| crystal | symmetry | case | method | remark | result |
|---|---|---|---|---|---|
| amorphous oxide of In and Zn in the atomic ratio 1:2 | - | O atom (bonded to 1 In and 3 Zn; 3.62 Å from the defect) at an O vacancy (charge 0; the missing O was bonded to 3 In and 2 Zn; nearest metals Zn at 1.6 Å, In at 1.9 Å, In at 2.4 Å, Zn at 2.4 Å and In at 2.7 Å) | LAK on r2SCAN geometries | such values missed their lab check; a learned potential made the glass; includes a lasting rearrangement of the glass | electric quadrupole coupling constant C_Q of the O-17 nucleus 3.23 MHz |
| reactant complex (RC) for the abstraction Al(CH3)3(g) + F(g) → Al(CH2)(CH3)2(g) + HF(g) | - | doublet | r2SCAN-D4//ωB97X-D3(BJ) | not checked against measurements | relative enthalpy ΔH at 298 K (isolated reactants taken as zero) -371.9 kJ mol⁻¹ |
| monoclinic zirconia | P21/c, monoclinic | Cl-Sc pair (Cl_O–Sc_Zr), charge -1, spin 1/2, on the O site with 3 Zr at a mean 2.09 Å, about C1 symmetry, nucleus: Cl with 1 Sc at 2.40 Å, 2 Zr at 2.44 to 2.56 Å and 3 O at 2.69 to 2.74 Å, part of the defect, 2.44 Å from the atom with the most spin | r2SCAN on HSE06 geometries | - | eQV_zz/h for ³⁵Cl 9.02 MHz; Voronoi spin population of the atom 0.012 electrons |
| amorphous oxide of In and Ga in the atomic ratio 2:1 | - | O atom (bonded to 3 In at 2.04 to 2.17 Å), defect-free, quenched sample 7 | HSE06 on r2SCAN geometries | such values missed their lab check; a learned potential made the glass | electric quadrupole coupling constant C_Q of the O-17 nucleus 4.95 MHz |